| Compound | System | Theory | Remark | E_rel w.r.t. AcBbA BcCaB stacking [meV per unit cell] | Interlayer distance between facing atomic planes [angstrom] |
|---|---|---|---|---|---|
| bilayer of α-In2Se3 (fourfold side down) on α-In2Se3 (fourfold side up) midway between AcBbA BcCaB and AcBbA CaAbC stacking | under +1% biaxial strain, stacking listed bottom to top, anions in uppercase | r2SCAN+rVV10 | not checked against measurements; a layer's own planes slip at some shifts, so it may keep its form only by symmetry | 21.46 | 3.263 |